[r²SCAN+rVV10] Na3Al7P8 in P-3m1: volume = 19.4 Å³ per atom